Simulation summary

DFT (PBE) predicts that the (11-20) surface of CdZnO2 in P3m1 (6.9 Å film) has an ionisation energy of 5.82 eV.
PBE0@PBE gives a (1 1 1)-oriented cubic CdF$_2$ surface (film thickness 12.7 Å) an ionisation energy of 10.40 eV. When CdF2 (Fm-3m) is measured, the ionisation energy is 11.7 eV (photoemission threshold, Ar-sputtered and annealed surface, UPS).
DFT (PBE) predicts that a two-dimensional structure of Se4 Te2 W3 has an ionisation energy of 4.88 eV.
DFT (PBEsol) predicts that a (0 0 1)-oriented orthorhombic InS surface (film thickness 3.9 Å) has an ionisation energy of 5.56 eV.
r²SCAN+D3(BJ) gives the (010) surface of TlGaAlP3 in Imm2 (4.0 Å film) an ionisation energy of 5.50 eV.
optB88-vdW gives a two-dimensional structure of Hf1 S2 Se2 Zr1 in Cm (thickness 1 layer) an ionisation energy of 6.06 eV.
DFT (LDA) gives a two-dimensional structure of Bi2 Sb2 Se1 Te5 an ionisation energy of 5.43 eV.
DFT (r2SCAN) predicts that a (0 1 0)-oriented Al1 In4 Sb5 surface in Cm (film thickness 9.1 Å) has an ionisation energy of 4.86 eV.
optB86b-vdW predicts that a (10$\bar{1}$0)-oriented wurtzite GaN surface in P6$_3$mc (film thickness 5.5 Å) has an ionisation energy of 5.91 eV. Experimentally, GaN (P63mc) has an ionisation energy of 7.5 eV (p-type; sum of electron affinity and band gap).
DFT (PBE) gives a (10$\bar{1}$0)-oriented Ca1 Mg1 O2 surface in R$\bar{3}$m (film thickness 4.6 Å) an ionisation energy of 3.05 eV.
revTPSS predicts that a (11$\bar{2}$0)-oriented Al1 As1 In2 P2 surface in P3m1 (film thickness 8.3 Å) has an ionisation energy of 5.33 eV.
LAK gives a (1 1 0)-oriented Mg1 O1 surface in Fm$\bar{3}$m (film thickness 4.5 Å) an ionisation energy of 4.72 eV. Experimentally, Mg1 O1 (Fm-3m) has an ionisation energy of 6.7 eV (MIES).